DFT results

KWO3 in Pm-3m by r2SCAN+U => calculated density 7.39 g/cm3, energy relative to competing phases 20 meV atom⁻¹, N(EF) 0.19 per eV per atom
Ag₂MgSn₃Se₂S₆ in R3̄m, No. 166 by G0W0 from r2SCAN (with r2SCAN's spin-orbit coupling added) => theoretical Eg^dir (G0W0+SOC) 1.36 eV, lowest direct bandgap relative to the fundamental bandgap (one-shot GW with spin-orbit interaction) 0.08 eV
CaHgMo2O8 in P21/c by r2SCAN+rVV10 => magnetic moment 0.0 μB/atom
Li₄Ta₇PoO₂₂ in R3̄, No. 148 by r2SCANh => heat of formation -2.7 eV atom⁻¹
δ′-niobium mononitride, (101̄0) surface by r²SCAN => E_vac − EF 3.7 eV [expt.: NbN (phase not stated): work function 3.92 eV]
WGa4 in Im-3m, (110) surface by r²SCAN => E_surf 1.5 J/m^2
IrSiTe in Fdd2 by r2SCAN+rVV10 => heat of formation -0.5 eV atom⁻¹
Cu3Ga3Si5P8S4 in C2 by derived from a search for surface states (r2SCAN) => bulk bandgap retention at the surface with a semilocal functional 76 %